Crystal; Space group; Case; Theory; Remark; Result
zinc orthotitanate (Zn2TiO4); P4122; Ga_Zn center (4-fold site), 1 out of 8; MACE-MPA-0 (machine-learned potential); -; energy of substitution -0.29 eV
(010) TiNb2N3 surface; Cmcm; thickness t = 7.6 Å; PET-OMat-S (machine-learned potential); -; surface energy σ 1.74 J m⁻²
InGaPAs; P3m1; Zn_In center, 1 out of 9; PET-OMat-S+D3(BJ) (machine-learned potential); -; energy of substitution 0.14 eV
ordered Sn0.5Si0.5O2; P-421m; V_Si (q = 0) center, 24-atom host supercell; mBJ; -; "total spin magnetic moment of the cell 4 μB; largest on-site spin moment 0.760 μB"
Ti3VSi2C2; P3m1; Va_Ti (q = 0) center (site 2 of 3), 32-atom host supercell; r2SCAN+D3(BJ)-ATM; -; density of states N(E) averaged over approximately E_F ± 0.4 eV 0.443 states/eV per atom
Pb2MoWO8; I-4; -; GGA-PBEsol; -; "longitudinal sound velocity v_l (polycrystalline) 3.766 km s⁻¹; aggregate shear-wave velocity V_S 1.838 km s⁻¹; elastic Debye temperature θ_D 250.7 K"
CdZnSn2O6; R3; Sn_Cd (q = 0) center, 40-atom host supercell; HSE06@PBE; -; "calculated largest gap near E_F 2.245 eV; calculated occupied-unoccupied gap 0.991 eV"
MnPd2Li; Fm-3m; (110) surface, 6.4 Å film; r²SCAN; doubtful; density of states N(E) averaged over approximately E_F ± 0.2 eV 0.340 states/eV per atom